First-principles data

We ran r²SCAN on an O atom (bonded to 1 In and 2 Ga; 3.55 Å from the defect) at interstitial H (charge +1; as a hydroxyl; nearest metals Ga at 2.2 Å, Ga at 2.4 Å, Zn at 2.5 Å, In at 3.0 Å and In at 3.0 Å) in a-InGaZnO (In:Ga:Zn = 3:2:1) (remark: not checked against measurements; a learned potential made the glass; without the cell's charged background, about 0.2 eV higher per unit of positive charge; with the core hole its sign may differ) and found that its initial-state O 1s binding-energy shift (relative to its element's mean in the defect-free film) is 0.56 eV and its initial-state O 1s binding-energy shift (relative to the same atom without the defect) is 0.58 eV.
When an O atom (neighbours Zn at 1.95 Å (which has 4 O), Zn at 2.05 Å (5 O), In at 2.14 Å (4 O), In at 2.27 Å (6 O); 1.93 Å from the defect) at an O vacancy (charge +2; the missing O was bonded to 1 In and 3 Zn; nearest metals Zn at 2.3 Å, In at 2.3 Å, Zn at 2.6 Å, Zn at 2.7 Å and Zn at 2.7 Å) in amorphous In-Zn oxide (In:Zn = 1:3) is calculated with r²SCAN (remark: not checked against measurements; a learned potential made the glass; without the cell's charged background, about 0.2 eV higher per unit of positive charge; with the core hole its sign may differ), the initial-state O 1s binding-energy shift (relative to its element's mean in the defect-free film) is 0.45 eV and the initial-state O 1s binding-energy shift (relative to the same atom without the defect) is 0.88 eV.
When an O atom (bonded to 2 In, 1 Ga and 1 Zn; 3.35 Å from the defect) at an O vacancy holding one H (charge -1; as H on metal; the missing O was bonded to 3 In and 1 Zn; nearest metals In at 1.6 Å, In at 2.0 Å, Zn at 2.1 Å, In at 2.7 Å and In at 3.4 Å) in a-InGaZnO (In:Ga:Zn = 5:1:3) is calculated with r²SCAN (remark: not checked against measurements; a learned potential made the glass; it may ionize in a larger cell; metals trap two of the electrons, and in HSE06 such forms are almost never as stable as charge +1; without the cell's charged background, about 0.2 eV higher per unit of positive charge; with the core hole its sign may differ), the initial-state O 1s binding-energy shift (relative to its element's mean in the defect-free film) is -0.03 eV and the initial-state O 1s binding-energy shift (relative to the same atom without the defect) is 0.02 eV.
We ran r²SCAN on an O atom (bonded to 1 In and 3 Zn; 2.94 Å from the defect) at an O vacancy with one H 4.2 Å away (charge -1; as H on metal; the missing O was bonded to 1 Ga and 3 Zn; the metals nearest to the vacant site are Zn at 1.4 Å, Zn at 1.4 Å, Zn at 1.6 Å, Zn at 3.4 Å and Zn at 3.4 Å) in amorphous In-Ga-Zn oxide (In:Ga:Zn = 1:3:6) (remark: not checked against measurements; a learned potential made the glass; metals trap two of the electrons, and in HSE06 such forms are almost never as stable as charge +1; without the cell's charged background, about 0.2 eV higher per unit of positive charge; with the core hole its sign may differ) and found that its initial-state O 1s binding-energy shift (relative to its element's mean in the defect-free film) is -0.63 eV and its initial-state O 1s binding-energy shift (relative to the same atom without the defect) is 0.04 eV.
When an O atom (bonded to 1 In and 2 Ga; 3.31 Å from the defect) at interstitial H (charge +1; as a hydroxyl; nearest metals Zn at 2.3 Å, Ga at 2.5 Å, In at 2.6 Å, In at 3.4 Å and In at 3.4 Å) in amorphous In-Ga-Zn oxide (In:Ga:Zn = 4:1:1) is calculated with r²SCAN (remark: not checked against measurements; a learned potential made the glass; includes a lasting rearrangement of the glass; without the cell's charged background, about 0.2 eV higher per unit of positive charge; with the core hole its sign may differ), the initial-state O 1s binding-energy shift (relative to its element's mean in the defect-free film) is -0.11 eV and the initial-state O 1s binding-energy shift (relative to the same atom without the defect) is -0.04 eV.
When an O atom (bonded to 1 In, 1 Ga and 2 Zn; 3.38 Å from the defect) at interstitial H (charge -1; as a hydroxyl; nearest metals In at 2.7 Å, Zn at 2.7 Å, Zn at 2.7 Å, Ga at 2.9 Å and Zn at 3.0 Å) in amorphous In-Ga-Zn oxide (In:Ga:Zn = 2:1:2) is calculated with r²SCAN (remark: not checked against measurements; a learned potential made the glass; metals trap two of the electrons, and in HSE06 such forms are almost never as stable as charge +1; includes a lasting rearrangement of the glass; without the cell's charged background, about 0.2 eV higher per unit of positive charge; with the core hole its sign may differ), the initial-state O 1s binding-energy shift (relative to its element's mean in the defect-free film) is -0.02 eV and the initial-state O 1s binding-energy shift (relative to the same atom without the defect) is -0.09 eV.
When an O atom (bonded to 2 In and 2 Zn; 2.62 Å from the defect) at an O vacancy (charge 0; the missing O was bonded to 2 In and 2 Zn; nearest metals In at 1.5 Å, Zn at 2.0 Å, In at 2.5 Å, Zn at 2.5 Å and Zn at 3.3 Å) in amorphous oxide of In and Zn in the atomic ratio 1:5 is calculated with r²SCAN (remark: not checked against measurements; a learned potential made the glass; includes a lasting rearrangement of the glass; with the core hole its sign may differ), the initial-state O 1s binding-energy shift (relative to its element's mean in the defect-free film) is -0.10 eV and the initial-state O 1s binding-energy shift (relative to the same atom without the defect) is 0.17 eV.
When an O atom (bonded to 4 In; 3.55 Å from the defect) at an O vacancy with one H 2.3 Å away (charge -1; as H on metal; the missing O was bonded to 1 In and 2 Ga; the metals nearest to the vacant site are Ga at 1.7 Å, In at 1.7 Å, Ga at 2.2 Å, Zn at 3.2 Å and In at 3.2 Å) in a-InGaZnO (In:Ga:Zn = 2:1:1) is calculated with r²SCAN (remark: not checked against measurements; a learned potential made the glass; it may ionize in a larger cell; metals trap two of the electrons, and in HSE06 such forms are almost never as stable as charge +1; without the cell's charged background, about 0.2 eV higher per unit of positive charge; with the core hole its sign may differ), the initial-state O 1s binding-energy shift (relative to its element's mean in the defect-free film) is 0.18 eV and the initial-state O 1s binding-energy shift (relative to the same atom without the defect) is 0.10 eV.
When an O atom (neighbours Ga at 1.84 Å (which has 4 O), In at 2.13 Å (5 O), In at 2.18 Å (6 O); 2.51 Å from the defect) at an O vacancy (charge 0; the missing O was bonded to 1 In and 2 Ga; nearest metals Ga at 1.5 Å, Ga at 1.7 Å, In at 2.2 Å, Ga at 3.5 Å and Ga at 3.6 Å) in amorphous In-Ga oxide (In:Ga = 1:5) is calculated with r²SCAN (remark: not checked against measurements; a learned potential made the glass; with the core hole its sign may differ), the initial-state O 1s binding-energy shift (relative to its element's mean in the defect-free film) is 0.36 eV and the initial-state O 1s binding-energy shift (relative to the same atom without the defect) is 0.47 eV.
We ran r²SCAN on an O atom (bonded to 3 In and 1 Ga; 2.73 Å from the defect) at two interstitial H from a split H2 (charge 0; as one H on metal and a hydroxyl; the metals nearest to either H are In at 1.9 Å, In at 2.4 Å, Ga at 2.4 Å, In at 2.5 Å and In at 2.9 Å) in amorphous oxide of In and Ga in the atomic ratio 3:1 (remark: not checked against measurements; a learned potential made the glass; with the core hole its sign may differ) and found that its initial-state O 1s binding-energy shift (relative to its element's mean in the defect-free film) is 0.33 eV and its initial-state O 1s binding-energy shift (relative to the same atom without the defect) is 0.33 eV.
We ran r²SCAN on an O atom (bonded to 2 Ga and 2 Zn; to 2 Ga and 1 Zn without the defect; 3.91 Å from the defect) at interstitial H (charge -1; as a hydroxyl; nearest metals Zn at 2.5 Å, Ga at 2.5 Å, Zn at 2.6 Å, Ga at 2.8 Å and Ga at 3.0 Å) in amorphous oxide of Ga and Zn in the atomic ratio 5:1 (remark: not checked against measurements; a learned potential made the glass; metals trap two of the electrons; without the cell's charged background, about 0.2 eV higher per unit of positive charge; with the core hole its sign may differ) and found that its initial-state O 1s binding-energy shift (relative to its element's mean in the defect-free film) is 0.53 eV and its initial-state O 1s binding-energy shift (relative to the same atom without the defect) is 0.80 eV.
We ran r²SCAN on an O atom (bonded to 1 In and 2 Ga; 2.98 Å from the defect) at interstitial H (charge -1; as H on metal; nearest metals Ga at 1.8 Å, In at 1.9 Å, Ga at 2.2 Å, Ga at 3.2 Å and Ga at 3.3 Å) in amorphous In-Ga-Zn oxide (In:Ga:Zn = 1:4:1) (remark: not checked against measurements; a learned potential made the glass; usually not the lowest form at this charge; includes a lasting rearrangement of the glass; without the cell's charged background, about 0.2 eV higher per unit of positive charge; with the core hole its sign may differ) and found that its initial-state O 1s binding-energy shift (relative to its element's mean in the defect-free film) is -0.16 eV and its initial-state O 1s binding-energy shift (relative to the same atom without the defect) is -0.05 eV.
We ran r²SCAN on an O atom (bonded to 2 In and 2 Zn; 3.38 Å from the defect) at an O vacancy (charge 0; the missing O was bonded to 1 In, 1 Ga and 2 Zn; nearest metals Ga at 1.6 Å, Zn at 1.7 Å, In at 2.1 Å, Zn at 2.6 Å and Ga at 3.3 Å) in a-InGaZnO (In:Ga:Zn = 1:1:4) (remark: not checked against measurements; a learned potential made the glass; with the core hole its sign may differ) and found that its initial-state O 1s binding-energy shift (relative to its element's mean in the defect-free film) is 0.07 eV and its initial-state O 1s binding-energy shift (relative to the same atom without the defect) is 0.05 eV.
When an O atom (bonded to 4 Zn; 3.16 Å from the defect) at interstitial H (charge -1; as H on metal; nearest metals In at 1.8 Å, In at 2.7 Å, Zn at 2.9 Å, In at 2.9 Å and Zn at 3.5 Å) in amorphous In-Zn oxide (In:Zn = 1:1) is calculated with r²SCAN (remark: not checked against measurements; a learned potential made the glass; the structure isn't a minimum in HSE06; usually not the lowest form at this charge; without the cell's charged background, about 0.2 eV higher per unit of positive charge; with the core hole its sign may differ), the initial-state O 1s binding-energy shift (relative to its element's mean in the defect-free film) is 0.01 eV and the initial-state O 1s binding-energy shift (relative to the same atom without the defect) is -0.04 eV.
We ran r²SCAN on an O atom (bonded to 2 Ga and 1 Zn; 3.74 Å from the defect) at an O vacancy with one H 2.4 Å away (charge -1; as H on metal; the missing O was bonded to 1 Ga and 3 Zn; the metals nearest to the vacant site are Zn at 1.6 Å, Ga at 1.8 Å, Zn at 2.0 Å, Zn at 2.5 Å and Zn at 3.5 Å) in amorphous oxide of Ga and Zn in the atomic ratio 1:2 (remark: not checked against measurements; a learned potential made the glass; metals trap two of the electrons, and in HSE06 such forms are almost never as stable as charge +1; without the cell's charged background, about 0.2 eV higher per unit of positive charge; with the core hole its sign may differ) and found that its initial-state O 1s binding-energy shift (relative to its element's mean in the defect-free film) is 0.00 eV and its initial-state O 1s binding-energy shift (relative to the same atom without the defect) is -0.11 eV.
We ran r²SCAN on an O atom (bonded to 1 In, 1 Ga and 1 Zn; 3.12 Å from the defect) at an O vacancy (charge +2; the missing O was bonded to 2 Ga and 2 Zn; nearest metals Ga at 2.1 Å, Zn at 2.2 Å, Zn at 2.3 Å, Ga at 2.4 Å and In at 3.4 Å) in a-InGaZnO4 model prepared by cooling at 3 K/ps (remark: not checked against measurements; a learned potential made the glass; without the cell's charged background, about 0.2 eV higher per unit of positive charge; with the core hole its sign may differ) and found that its initial-state O 1s binding-energy shift (relative to its element's mean in the defect-free film) is 0.05 eV and its initial-state O 1s binding-energy shift (relative to the same atom without the defect) is 0.31 eV.
When an O atom (neighbours Zn at 1.98 Å (which has 5 O), In at 2.01 Å (4 O), In at 2.04 Å (4 O); 3.12 Å from the defect) at an O vacancy holding one H (charge +1; as H on metal; the missing O was bonded to 2 In and 1 Ga; nearest metals Ga at 1.8 Å, In at 2.5 Å, In at 2.5 Å, Zn at 3.2 Å and In at 3.6 Å) in a-InGaZnO (In:Ga:Zn = 5:1:6) is calculated with r²SCAN (remark: not checked against measurements; a learned potential made the glass; without the cell's charged background, about 0.2 eV higher per unit of positive charge; with the core hole its sign may differ), the initial-state O 1s binding-energy shift (relative to its element's mean in the defect-free film) is 0.73 eV and the initial-state O 1s binding-energy shift (relative to the same atom without the defect) is 0.34 eV.
When an O atom (bonded to 3 Ga; 2.87 Å from the defect) at an O vacancy (charge +2; the missing O was bonded to 3 Ga; nearest metals Ga at 1.9 Å, Ga at 2.2 Å, Ga at 2.9 Å, Ga at 3.0 Å and Ga at 3.2 Å) in Ga2O3 in the amorphous phase is calculated with r²SCAN (remark: not checked against measurements; a learned potential made the glass; includes a lasting rearrangement of the glass; without the cell's charged background, about 0.2 eV higher per unit of positive charge; with the core hole its sign may differ), the initial-state O 1s binding-energy shift (relative to its element's mean in the defect-free film) is 0.90 eV and the initial-state O 1s binding-energy shift (relative to the same atom without the defect) is 0.35 eV.
When an O atom (bonded to 2 In and 2 Zn; 2.87 Å from the defect) at an O vacancy (charge +2; the missing O was bonded to 2 In and 2 Zn; nearest metals Zn at 2.2 Å, In at 2.5 Å, In at 2.6 Å, Zn at 2.7 Å and Zn at 3.1 Å) in amorphous In-Zn oxide (In:Zn = 1:2) is calculated with r²SCAN (remark: not checked against measurements; a learned potential made the glass; without the cell's charged background, about 0.2 eV higher per unit of positive charge; with the core hole its sign may differ), the initial-state O 1s binding-energy shift (relative to its element's mean in the defect-free film) is 0.09 eV and the initial-state O 1s binding-energy shift (relative to the same atom without the defect) is 0.61 eV.
We ran r²SCAN on an O atom (neighbours Ga at 1.84 Å (which has 4 O), Ga at 1.85 Å (4 O), In at 2.20 Å (6 O)) in amorphous oxide of In and Ga in the atomic ratio 1:1 (defect-free, quenched sample 6) (remark: not checked against measurements; a learned potential made the glass) and found that its initial-state O 1s binding-energy shift (relative to its element's mean in the defect-free film) is -0.43 eV.
When an O atom (bonded to 1 In and 2 Ga; 3.57 Å from the defect) at an O vacancy holding one H (charge -1; as H on metal; the missing O was bonded to 1 In, 1 Ga and 1 Zn; nearest metals In at 1.6 Å, Zn at 1.9 Å, Ga at 2.1 Å, Ga at 3.1 Å and Ga at 3.3 Å) in a-InGaZnO (In:Ga:Zn = 1:2:1) is calculated with r²SCAN (remark: not checked against measurements; a learned potential made the glass; it may ionize in a larger cell; metals trap two of the electrons, and in HSE06 such forms are almost never as stable as charge +1; includes a lasting rearrangement of the glass; without the cell's charged background, about 0.2 eV higher per unit of positive charge; with the core hole its sign may differ), the initial-state O 1s binding-energy shift (relative to its element's mean in the defect-free film) is 0.08 eV and the initial-state O 1s binding-energy shift (relative to the same atom without the defect) is 0.08 eV.
We ran r²SCAN on an O atom (bonded to 4 In; 2.58 Å from the defect) at an O vacancy (charge 0; the missing O was bonded to 2 In and 1 Ga; nearest metals In at 1.7 Å, Ga at 1.9 Å, In at 2.4 Å, In at 3.4 Å and In at 3.4 Å) in amorphous oxide of In and Ga in the atomic ratio 2:1 (remark: not checked against measurements; a learned potential made the glass; it may ionize in a larger cell; with the core hole its sign may differ) and found that its initial-state O 1s binding-energy shift (relative to its element's mean in the defect-free film) is 0.23 eV and its initial-state O 1s binding-energy shift (relative to the same atom without the defect) is 0.28 eV.
When an O atom (bonded to 1 Ga and 2 Zn; 2.99 Å from the defect) at interstitial H (charge -1; as H on metal; nearest metals Zn at 1.7 Å, Zn at 1.8 Å, Zn at 2.9 Å, Zn at 3.0 Å and Ga at 3.1 Å) in amorphous oxide of Ga and Zn in the atomic ratio 1:5 is calculated with r²SCAN (remark: not checked against measurements; a learned potential made the glass; usually not the lowest form at this charge; without the cell's charged background, about 0.2 eV higher per unit of positive charge; with the core hole its sign may differ), the initial-state O 1s binding-energy shift (relative to its element's mean in the defect-free film) is -0.44 eV and the initial-state O 1s binding-energy shift (relative to the same atom without the defect) is 0.07 eV.
We ran r²SCAN on an O atom (bonded to 2 Ga and 1 Zn; 3.74 Å from the defect) at interstitial H (charge -1; as a hydroxyl; nearest metals Zn at 2.4 Å, Zn at 2.4 Å, Zn at 2.6 Å, Zn at 2.7 Å and Zn at 3.2 Å) in amorphous oxide of Ga and Zn in the atomic ratio 1:1 (remark: not checked against measurements; a learned potential made the glass; metals trap two of the electrons; includes a lasting rearrangement of the glass; without the cell's charged background, about 0.2 eV higher per unit of positive charge; with the core hole its sign may differ) and found that its initial-state O 1s binding-energy shift (relative to its element's mean in the defect-free film) is -0.58 eV and its initial-state O 1s binding-energy shift (relative to the same atom without the defect) is -0.21 eV.
We ran r²SCAN on an O atom (bonded to 3 In; 3.58 Å from the defect) at interstitial H (charge -1; as a hydroxyl; nearest metals In at 2.5 Å, In at 2.6 Å, In at 2.8 Å, In at 2.9 Å and In at 3.3 Å) in amorphous In2O3 (remark: not checked against measurements; a learned potential made the glass; it may ionize in a larger cell; metals trap two of the electrons, and in HSE06 such forms are almost never as stable as charge +1; without the cell's charged background, about 0.2 eV higher per unit of positive charge; with the core hole its sign may differ) and found that its initial-state O 1s binding-energy shift (relative to its element's mean in the defect-free film) is -0.60 eV and its initial-state O 1s binding-energy shift (relative to the same atom without the defect) is -0.14 eV.
When an O atom (bonded to 2 In, 1 Ga and 1 Zn; 3.54 Å from the defect) at interstitial H (charge -1; as a hydroxyl; nearest metals Zn at 2.5 Å, Zn at 2.6 Å, In at 2.8 Å, Ga at 3.0 Å and In at 3.2 Å) in a-InGaZnO (In:Ga:Zn = 2:1:3) is calculated with r²SCAN (remark: not checked against measurements; a learned potential made the glass; it may ionize in a larger cell; metals trap two of the electrons, and in HSE06 such forms are almost never as stable as charge +1; includes a lasting rearrangement of the glass; without the cell's charged background, about 0.2 eV higher per unit of positive charge; with the core hole its sign may differ), the initial-state O 1s binding-energy shift (relative to its element's mean in the defect-free film) is 0.48 eV and the initial-state O 1s binding-energy shift (relative to the same atom without the defect) is 0.16 eV.
When an O atom (bonded to 2 Ga and 1 Zn; to 2 Ga and 2 Zn without the defect; 2.71 Å from the defect) at interstitial H (charge -1; as H on metal; nearest metals Ga at 1.7 Å, Zn at 1.8 Å, Ga at 2.7 Å, Ga at 3.1 Å and In at 3.2 Å) in amorphous In-Ga-Zn oxide (In:Ga:Zn = 2:3:1) is calculated with r²SCAN (remark: not checked against measurements; a learned potential made the glass; usually not the lowest form at this charge; without the cell's charged background, about 0.2 eV higher per unit of positive charge; with the core hole its sign may differ), the initial-state O 1s binding-energy shift (relative to its element's mean in the defect-free film) is 0.01 eV and the initial-state O 1s binding-energy shift (relative to the same atom without the defect) is -0.25 eV.
When an O atom (bonded to 4 Zn; 3.10 Å from the defect) at an O vacancy holding two H (charge 0; as two H on metals; the missing O was bonded to 1 In, 1 Ga and 2 Zn; nearest metals In at 2.1 Å, Zn at 2.1 Å, Zn at 2.1 Å, Ga at 2.5 Å and Zn at 3.4 Å) in a-InGaZnO (In:Ga:Zn = 1:1:2) is calculated with r²SCAN (remark: not checked against measurements; a learned potential made the glass; with the core hole its sign may differ), the initial-state O 1s binding-energy shift (relative to its element's mean in the defect-free film) is 0.18 eV and the initial-state O 1s binding-energy shift (relative to the same atom without the defect) is 0.13 eV.
We ran r²SCAN on an O atom (bonded to 1 In, 1 Ga and 1 Zn; 2.40 Å from the defect) at an O vacancy holding two H (charge +2; as one H on metal and a hydroxyl; the missing O was bonded to 1 In and 2 Ga; nearest metals Ga at 1.9 Å, Ga at 2.2 Å, In at 2.8 Å, In at 3.4 Å and In at 3.5 Å) in a-InGaZnO (In:Ga:Zn = 3:1:1) (remark: not checked against measurements; a learned potential made the glass; without the cell's charged background, about 0.2 eV higher per unit of positive charge; with the core hole its sign may differ) and found that its initial-state O 1s binding-energy shift (relative to its element's mean in the defect-free film) is -0.47 eV and its initial-state O 1s binding-energy shift (relative to the same atom without the defect) is 0.50 eV.
When an O atom (bonded to 2 Ga and 1 Zn; 3.93 Å from the defect) at interstitial H (charge -1; as H on metal; nearest metals Zn at 1.6 Å, Ga at 1.8 Å, Ga at 2.9 Å, Zn at 3.1 Å and Zn at 3.2 Å) in amorphous oxide of Ga and Zn in the atomic ratio 2:1 is calculated with r²SCAN (remark: not checked against measurements; a learned potential made the glass; usually not the lowest form at this charge; without the cell's charged background, about 0.2 eV higher per unit of positive charge; with the core hole its sign may differ), the initial-state O 1s binding-energy shift (relative to its element's mean in the defect-free film) is -0.16 eV and the initial-state O 1s binding-energy shift (relative to the same atom without the defect) is -0.17 eV.
We ran r²SCAN on an O atom (bonded to 3 In and 1 Zn; 3.34 Å from the defect) at interstitial H (charge -1; as a hydroxyl; nearest metals Zn at 2.4 Å, In at 2.5 Å, Zn at 2.6 Å, In at 2.8 Å and In at 3.1 Å) in amorphous oxide of In and Zn in the atomic ratio 2:1 (remark: not checked against measurements; a learned potential made the glass; metals trap two of the electrons, and in HSE06 such forms are almost never as stable as charge +1; includes a lasting rearrangement of the glass; without the cell's charged background, about 0.2 eV higher per unit of positive charge; with the core hole its sign may differ) and found that its initial-state O 1s binding-energy shift (relative to its element's mean in the defect-free film) is -0.09 eV and its initial-state O 1s binding-energy shift (relative to the same atom without the defect) is 0.00 eV.
When an O atom (bonded to 3 In and 1 Zn; to 2 In and 2 Zn without the defect; 2.77 Å from the defect) at interstitial H (charge -1; as H on metal; nearest metals Zn at 1.6 Å, Zn at 1.8 Å, Zn at 3.0 Å, Zn at 3.6 Å and Ga at 3.7 Å) in amorphous In-Ga-Zn oxide (In:Ga:Zn = 3:1:2) is calculated with r²SCAN (remark: not checked against measurements; a learned potential made the glass; usually not the lowest form at this charge; includes a lasting rearrangement of the glass; without the cell's charged background, about 0.2 eV higher per unit of positive charge; with the core hole its sign may differ), the initial-state O 1s binding-energy shift (relative to its element's mean in the defect-free film) is -0.40 eV and the initial-state O 1s binding-energy shift (relative to the same atom without the defect) is -0.13 eV.